Within SevenNet-l3i5 (machine-learned potential), SnGe3S2Te2 (space group Pm) is found to have a VRH shear modulus G of 9.09 GPa, an E_Hill of 23.79 GPa, a highest Γ-point phonon frequency of the simulation cell of 243.9 cm⁻¹, a Poisson's ratio from the Hill-averaged bulk and shear moduli of 0.309, a speed of sound (longitudinal, polycrystalline) of 2.555 km/s and a S-wave velocity of the polycrystalline material of 1.344 km/s.
rock-salt YN (space group Fm-3m) was studied in PBE, where its VRH shear modulus G equals 121.1 GPa, its E_Hill equals 289.9 GPa, its elastic stiffness c11 equals 314.5 GPa, its elastic stiffness c12 equals 82.07 GPa, its elastic stiffness c44 equals 124.4 GPa and its Poisson's ratio from the Hill-averaged bulk and shear moduli equals 0.197.